Calculated properties

We ran hybrid DFT (HSE06) on a neutral vacancy on the indium sublattice in Pd$_2$InO$_4$ [#88] (vs. pure elements, 28 atoms/cell) (remark: doubtful: it includes the strain energy of another functional's geometry) and found that its formation energy E$_f$ is 9.61 eV.

When a neutral vacancy on the selenium sublattice (site 1 of 2) in YScCu$_2$O$_2$Se$_2$ [#99] (vs. pure elements, 32 atoms/cell) is calculated with r2SCAN+rVV10, the formation energy E$_f$ is 2.45 eV.

When a neutral vacancy on the fluorine sublattice in rhombohedral GaF$_3$ (32-atom host supercell, F-rich regime) is calculated with DFT-PBEsol, the formation energy E$_f$ is 5.39 eV.

We ran hybrid DFT (HSE06) on a neutral vacancy on the antimony sublattice in In$_4$PAsSb$_2$ [#121] (vs. pure elements, 32 atoms/cell) (remark: doubtful) and found that its formation energy E$_f$ is 2.78 eV.